Zr (0001) [P6_3/mmc]/ZrPtGe (100) [Pnma] junction, fit 3
functional: r2SCAN+rVV10
work of separation: 3.75 J/m²
shortest distance across: 2.60 Å
contact potential: -0.599 eV

LaNbO4 (010) [C2/c]/GaP (110) [F-43m] junction
functional: r2SCAN+rVV10
work of separation: 0.560 J/m²
shortest distance across: 2.04 Å
interface dipole: -1.21 eV

La8Pb5Ge (I-4)
functional: DFT-r2SCAN
density: 7.73 g/cm³
energy above competing phases: 11 meV/atom
cohesive energy: 4.39 eV/atom
states at Fermi level: 0.05 per eV per atom

ZnS (111)A [F-43m]/Si3N4 (0001) [P6_3/m] junction
functional: r2SCAN+rVV10
work of separation: 1.85 J/m²
shortest distance across: 1.92 Å
interface dipole: -1.71 eV